Computed values

| crystal | space group | method | remark | highest phonon wavenumber at q = 0 (without LO–TO splitting) [1/cm] |
|---|---|---|---|---|
| monoclinic Pb3ZrNb2O9 (lead zirconium niobium oxide) | #6 | SevenNet-l3i5 (machine-learned potential) | without LO-TO splitting | 610 |
| monoclinic HfMoV2O8 (hafnium molybdenum vanadium oxide) | #3 | PET-OMat-S (machine-learned potential) | without LO-TO splitting | 758 |